r²SCAN+rVV10 gives a surface O atom (bonded to 2 Hf, and to C of the adsorbate; 0.2 Å above the adsorbate-free surface's top heavy atom) beside intact adsorbed CO on bare monoclinic HfO2(001) (coverage 0.95 per nm²) (remark: the surface is metastable, as it has a lower form; a bond of the surface opens) a minimum O–Hf bond length of 2.20 angstrom, a longest O–Hf bond length of 2.29 angstrom and a length of the O-C bond to the adsorbed species of 1.32 angstrom.